rev-vdW-DF2 gives the activated complex for silicon diffusion into the (111) face of palladium (Si at 1.7 atoms/nm², between the most stable on-surface site and the most stable site in the 2.15–4.3 Å subsurface region) (remark: the saddle leads to a state with a displaced host atom) a Δr_max (host atoms) of 1.69 Å and a lattice distortion energy of the host of 3.38 eV.

PBEsol ΔSCF on r2SCAN+rVV10 geometries gives a surface O atom (bonded to 5 Mg, and to Al of the adsorbate; 0.3 Å above the adsorbate-free surface's top heavy atom) beside intact adsorbed AlEt3 on clean (100)-oriented MgO surface (coverage = 0.71/nm2) (remark: its lab check passed, but had no case like this) an EB(O 1s) (adsorbate-free surface E_vac = 0, calibrated to one experimental line) of 534.78 eV and an O 1s chemical shift referenced to the substrate's own O 1s line of 0.74 eV.

transition-state theory on RPBE gives one adsorbed Ge atom on an Ni(100) substrate (remark: the same calculation in r2SCAN+rVV10 missed its lab check on barriers; the prefactor is assumed, and may be tenfold off) a surface exchange rate per path for the adatom at 25 °C of 0.00071 s⁻¹, a surface exchange rate per path for the adatom at 100 °C of 1.0 s⁻¹, a surface exchange rate per path for the adatom at 250 °C of 4000 s⁻¹ and a surface exchange rate per path for the adatom at 400 °C of 390000 s⁻¹.

PBEsol ΔSCF on r2SCAN+rVV10 geometries gives an F atom (in F2N; bonded to N; F-N 1.39 Å) of reacted NF3 (split into F2N (on N) and F (on Hf)) on HfO2(001) (monoclinic, aminated, 3.8 bridging NH2 + 3.8 bridging OH per nm²) (coverage = 0.95/nm2) (remark: its lab check passed, but had no case like this; the surface is metastable, as it has a lower form; other products may be lower; less sure, as electrons probably drifted into a level that the hole pulls down) an EB(F 1s) (adsorbate-free surface E_vac = 0, calibrated to one experimental line) of 692.19 eV.